orthorhombic Fe5Pd in Cmmm, (031) surface by DFT-r2SCAN -> surface energy γ 2.23 J/m^2
stannite-type CZGeSe, (001) surface by r²SCAN+rVV10 (remark: may be polar) -> surface energy γ 1.19 J/m^2
monoclinic hafnium tritelluride in P21/m, (001) surface by DFT (LDA) -> surface energy γ 0.14 J/m^2
wurtzite-derived zinc silicon nitride, (110) surface by DFT-r2SCAN (remark: may be polar) -> surface energy γ 2.33 J/m^2
MnFe3Al4 in P4/mmm, (103) surface by DFT-r2SCAN -> surface energy γ 1.72 J/m^2
CrSi15N32 in R-3, (13-41) surface by DFT-r2SCAN (remark: may be polar) -> surface energy γ 3.00 J/m^2
Mg6Ni in Cmcm, (110) surface, no spin by DFT-r2SCAN -> surface energy γ 0.80 J/m^2
tetragonal Hf2Al in I4/mcm, (201) surface by DFT-PBEsol -> surface energy γ 2.08 J/m^2
rhombohedral Ir3Se8 in R-3, (02-21) surface by r²SCAN+rVV10 -> surface energy γ 0.99 J/m^2
o-CsCu5S3, (012) surface by DFT-r2SCAN -> surface energy γ 0.30 J/m^2
monoclinic Zn16Ti7SnO32 in C2/m, (001) surface by DFT-r2SCAN -> surface energy γ 1.17 J/m^2
Sc4AlN3 in P63/mmc, (10-10) surface by r²SCAN+rVV10 -> surface energy γ 1.66 J/m^2
tetragonal InPaO4 in I41/amd, (101) surface by DFT-r2SCAN (remark: perhaps lowered by a distortion) -> surface energy γ 1.17 J/m^2
monoclinic SnXe7I8F56 in C2/m, (13-1) surface by r²SCAN+rVV10 (remark: perhaps lowered by a distortion) -> surface energy γ 0.14 J/m^2
HfTi3O8 in P2/c, (011) surface by DFT-r2SCAN -> surface energy γ 1.05 J/m^2
tetragonal Ta3W4 in I4/mmm, (001) surface by DFT-r2SCAN -> surface energy γ 3.48 J/m^2
Bi2TeSe5 in Cmcm, (011) surface by r²SCAN+rVV10 (remark: perhaps lowered by a distortion) -> surface energy γ 0.23 J/m^2
BaCu9Ge4 in I4/mcm, (101) surface by DFT-r2SCAN -> surface energy γ 1.23 J/m^2
Ag16Cd7SnSi8S32 in Cm, (31-1) surface by DFT-r2SCAN (remark: perhaps lowered by a distortion) -> surface energy γ 0.44 J/m^2
triclinic La8Sc7IrO24 in P-1, (1-10) surface by DFT-r2SCAN -> surface energy γ 1.33 J/m^2
antifluorite dipotassium monoxide, (111) surface by DFT-r2SCAN -> surface energy γ 0.24 J/m^2
monoclinic Pb8Sn7TaTe16 in Cm, (11-1) surface by r²SCAN+rVV10 -> surface energy γ 0.42 J/m^2
Ni3InN in Pm-3m, (111) surface, no spin by DFT-r2SCAN -> surface energy γ 1.46 J/m^2
cubic Nd2MgSe4 in Fd-3m, (111) surface by r²SCAN+rVV10 -> surface energy γ 0.73 J/m^2
Cr2Ir in Fd-3m, (111) surface, no spin by DFT-r2SCAN -> surface energy γ 3.73 J/m^2
monoclinic SrMg3Ga2 in C2/m, (100) surface by DFT-r2SCAN -> surface energy γ 0.75 J/m^2
La3Ga4 in Immm, (001) surface by DFT-r2SCAN -> surface energy γ 0.56 J/m^2
vanadium(IV) oxide(B) in C2/m, (001) surface by r²SCAN+U+rVV10 -> surface energy γ 0.76 J/m^2
Hf4ZnGa11 in P4mm, (114) surface by DFT-r2SCAN -> surface energy γ 1.22 J/m^2
tetragonal La2Rh2Cd in P4/mbm, (100) surface by DFT (LDA) -> surface energy γ 1.08 J/m^2
triclinic MgMnB2O5 in P-1, (10-2) surface by DFT-r2SCAN -> surface energy γ 0.51 J/m^2
orthorhombic Zr2V3Si4 in Pnma, (021) surface by DFT-r2SCAN -> surface energy γ 2.32 J/m^2